DFT results

At the one-shot HSE06 on r²SCAN+rVV10 orbitals and geometries level, a slab model of the tetragonal ZrO2 (001) surface (P42/nmc, free-standing, 6 cation layers) (Miller indices based on a 3.6 × 3.6 × 5.2 Å unit cell, each surface carrying 1 extra O in peroxide form per 26 Å² cell) (remark: not checked against measurements; the k-mesh can miss a band edge) shows a mean IE of the two faces of 8.20 eV, an E_vac − E_CBM averaged over both faces of 3.08 eV and a calculated energy gap (counting any surface states) of 5.12 eV.